Calculated properties

| Crystal | Case | Functional | Remark | ¹⁷O QCC (C_Q) [MHz] |
|---|---|---|---|---|
| a-InGaZnO4 | O atom (bonded to 5 Zn; 3.95 Å from the defect) at interstitial H (charge +1; as a hydroxyl; nearest metals Zn at 2.3 Å, Ga at 2.4 Å, Zn at 2.8 Å, In at 3.0 Å and Ga at 3.1 Å) | HSE06 on r2SCAN geometries | such values missed their lab check; a learned potential made the glass; the structure isn't a minimum in HSE06; includes a lasting rearrangement of the glass; the sign means little, as η is near 1 | 1.38 |